Simulation summary

crystal; case; theory; remark; result
non-crystalline In-Zn oxide of metal composition In:Zn = 1:1; "Zn atom (bonded to 4 O; 3.94 Å from the defect) at an O vacancy with one H 2.3 Å away (charge -1; as H on metal; the missing O was bonded to 1 In and 3 Zn; the metals nearest to the vacant site are In at 1.9 Å, Zn at 2.0 Å, Zn at 2.2 Å, Zn at 2.2 Å and In at 3.0 Å)"; HSE06 on r²SCAN geometries; "such values missed their lab check; a learned potential made the glass; it may ionize in a larger cell; metals trap two of the electrons, and in HSE06 such forms are almost never as stable as charge +1"; C_Q(⁶⁷Zn) 11.8 MHz
non-crystalline In-Zn oxide of metal composition In:Zn = 1:5; "Zn atom (bonded to 4 O; 3.42 Å from the defect) at interstitial H (charge -1; as H on metal; nearest metals Zn at 1.7 Å, In at 1.9 Å, In at 2.8 Å, Zn at 2.8 Å and Zn at 2.9 Å)"; LAK on r²SCAN geometries; "such values missed their lab check; a learned potential made the glass; usually not the lowest form at this charge"; C_Q(⁶⁷Zn) -25.6 MHz
a-InGaZnO4 (cooling rate 3 K/ps); "Zn atom (bonded to 4 O; 3.24 Å from the defect) at an O vacancy holding one H (charge -1; as H on metal; the missing O was bonded to 3 Ga; nearest metals Ga at 1.7 Å, Ga at 2.0 Å, Ga at 2.2 Å, Ga at 3.0 Å and Zn at 3.3 Å)"; LAK on r²SCAN geometries; "such values missed their lab check; a learned potential made the glass; metals trap two of the electrons, and in HSE06 such forms are almost never as stable as charge +1"; C_Q(⁶⁷Zn) 15.2 MHz
amorphous indium gallium zinc oxide with an atomic ratio of In:Ga:Zn = 1:3:6; "Zn atom (bonded to 4 O and 1 H; to 4 O without the defect; 1.88 Å from the defect) at interstitial H (charge -1; as H on metal; nearest metals Zn at 1.6 Å, Zn at 1.9 Å, Zn at 2.7 Å, Ga at 2.9 Å and Zn at 3.3 Å)"; LAK on r²SCAN geometries; "such values missed their lab check; a learned potential made the glass; usually not the lowest form at this charge; includes a lasting rearrangement of the glass"; C_Q(⁶⁷Zn) -19.0 MHz
amorphous indium gallium zinc oxide with an atomic ratio of In:Ga:Zn = 2:3:1; "Zn atom (bonded to 4 O; 2.58 Å from the defect) at an O vacancy with one H 5.5 Å away (charge +1; as H on metal; the missing O was bonded to 1 In and 2 Ga; the metals nearest to the vacant site are Ga at 1.8 Å, Ga at 2.1 Å, In at 2.3 Å, Ga at 2.8 Å and Ga at 3.3 Å)"; HSE06 on r²SCAN geometries; "such values missed their lab check; a learned potential made the glass; the sign means little, as η is near 1"; C_Q(⁶⁷Zn) 18.9 MHz
amorphous indium gallium zinc oxide with an atomic ratio of In:Ga:Zn = 2:1:3; Zn atom (bonded to 4 O at 1.83 to 2.25 Å), defect-free, quenched sample 7; HSE06 on r²SCAN geometries; "such values missed their lab check; a learned potential made the glass"; C_Q(⁶⁷Zn) -34.1 MHz
non-crystalline Ga-Zn oxide of metal composition Ga:Zn = 1:1; Zn atom (bonded to 4 O at 1.94 to 2.14 Å) (the lower in coupling of 2 such), defect-free, quenched sample 4; r²SCAN; "such values missed their lab check; a learned potential made the glass"; "C_Q(⁶⁷Zn) 17.9 MHz; electric-field-gradient (EFG) asymmetry η 0.75"
non-crystalline Ga-Zn oxide of metal composition Ga:Zn = 1:5; "Zn atom (bonded to 3 O; to 4 O without the defect; 1.65 Å from the defect) at an O vacancy (charge 0; the missing O was bonded to 1 Ga and 2 Zn; nearest metals Zn at 1.6 Å, Zn at 1.6 Å, Ga at 1.6 Å, Zn at 3.2 Å and Zn at 3.4 Å)"; HSE06 on r²SCAN geometries; "such values missed their lab check; a learned potential made the glass"; C_Q(⁶⁷Zn) 40.0 MHz
non-crystalline Ga-Zn oxide of metal composition Ga:Zn = 1:2; "Zn atom (bonded to 4 O; 2.46 Å from the defect) at interstitial H (charge +1; as a hydroxyl; nearest metals Zn at 2.5 Å, Zn at 2.5 Å, Zn at 2.5 Å, Zn at 2.8 Å and Zn at 2.8 Å)"; r²SCAN; "such values missed their lab check; a learned potential made the glass; the sign means little, as η is near 1"; "C_Q(⁶⁷Zn) -18.8 MHz; electric-field-gradient (EFG) asymmetry η 0.93"
amorphous indium gallium zinc oxide with an atomic ratio of In:Ga:Zn = 5:1:6; "Zn atom (bonded to 5 O; to 4 O without the defect; 2.64 Å from the defect) at interstitial H (charge -1; as a hydroxyl; nearest metals Zn at 2.3 Å, Zn at 2.6 Å, In at 2.7 Å, In at 2.9 Å and In at 2.9 Å)"; LAK on r²SCAN geometries; "such values missed their lab check; a learned potential made the glass; it may ionize in a larger cell; metals trap two of the electrons, and in HSE06 such forms are almost never as stable as charge +1; includes a lasting rearrangement of the glass"; C_Q(⁶⁷Zn) 10.8 MHz
non-crystalline In-Zn oxide of metal composition In:Zn = 1:3; Zn atom (bonded to 4 O at 1.95 to 2.01 Å) (the lower in coupling of 2 such), defect-free, quenched sample 5; r²SCAN; "such values missed their lab check; a learned potential made the glass"; "C_Q(⁶⁷Zn) 12.7 MHz; electric-field-gradient (EFG) asymmetry η 0.89"
amorphous In-Zn oxide (In:Zn = 1:2); "Zn atom (bonded to 4 O; 2.12 Å from the defect) at an O vacancy (charge 0; the missing O was bonded to 5 Zn; nearest metals Zn at 1.7 Å, Zn at 1.8 Å, Zn at 2.0 Å, Zn at 2.1 Å and Zn at 2.5 Å)"; LAK on r²SCAN geometries; "such values missed their lab check; a learned potential made the glass; it may ionize in a larger cell"; C_Q(⁶⁷Zn) 21.9 MHz
amorphous indium gallium zinc oxide with an atomic ratio of In:Ga:Zn = 1:1:2; "Zn atom (bonded to 4 O; 3.57 Å from the defect) at an O vacancy holding one H (charge -1; as H on metal; the missing O was bonded to 1 In, 1 Ga and 2 Zn; nearest metals In at 2.0 Å, Zn at 2.0 Å, Zn at 2.1 Å, Ga at 2.2 Å and Zn at 3.4 Å)"; LAK on r²SCAN geometries; "such values missed their lab check; a learned potential made the glass; metals trap two of the electrons, and in HSE06 such forms are almost never as stable as charge +1"; C_Q(⁶⁷Zn) -20.0 MHz
non-crystalline In-Zn oxide of metal composition In:Zn = 2:1; "Zn atom (bonded to 4 O; 3.70 Å from the defect) at interstitial H (charge -1; as H on metal; nearest metals Zn at 1.7 Å, In at 1.9 Å, In at 2.7 Å, In at 3.1 Å and In at 3.2 Å)"; r²SCAN; "such values missed their lab check; a learned potential made the glass; usually not the lowest form at this charge"; "C_Q(⁶⁷Zn) -11.4 MHz; electric-field-gradient (EFG) asymmetry η 0.77"
amorphous indium gallium zinc oxide with an atomic ratio of In:Ga:Zn = 1:4:1; "Zn atom (bonded to 4 O; 2.70 Å from the defect) at interstitial H (charge -1; as a hydroxyl; nearest metals Zn at 2.7 Å, In at 2.7 Å, In at 3.1 Å, Zn at 3.2 Å and Ga at 3.3 Å)"; LAK on r²SCAN geometries; "such values missed their lab check; a learned potential made the glass; metals trap two of the electrons, and in HSE06 such forms are almost never as stable as charge +1"; C_Q(⁶⁷Zn) -22.0 MHz
amorphous indium gallium zinc oxide with an atomic ratio of In:Ga:Zn = 1:3:2; "Zn atom (bonded to 5 O; 3.82 Å from the defect) at an O vacancy holding one H (charge -1; as H on metal; the missing O was bonded to 2 Ga and 1 Zn; nearest metals Ga at 1.5 Å, Ga at 1.6 Å, Zn at 2.0 Å, Ga at 3.5 Å and Zn at 3.5 Å)"; HSE06 on r²SCAN geometries; "such values missed their lab check; a learned potential made the glass; metals trap two of the electrons, and in HSE06 such forms are almost never as stable as charge +1"; C_Q(⁶⁷Zn) -20.1 MHz
amorphous indium gallium zinc oxide with an atomic ratio of In:Ga:Zn = 1:1:4; Zn atom (bonded to 4 O at 1.89 to 2.07 Å), defect-free, quenched sample 6; HSE06 on r²SCAN geometries; "such values missed their lab check; a learned potential made the glass; the sign means little, as η is near 1"; C_Q(⁶⁷Zn) -23.4 MHz
non-crystalline Ga-Zn oxide of metal composition Ga:Zn = 2:1; "Zn atom (bonded to 4 O; 2.49 Å from the defect) at interstitial H (charge -1; as a hydroxyl; nearest metals Ga at 2.4 Å, Zn at 2.5 Å, Ga at 2.7 Å, Zn at 2.8 Å and Ga at 2.9 Å)"; r²SCAN; "such values missed their lab check; a learned potential made the glass; metals trap two of the electrons; includes a lasting rearrangement of the glass; the sign means little, as η is near 1"; "C_Q(⁶⁷Zn) -31.6 MHz; electric-field-gradient (EFG) asymmetry η 0.98"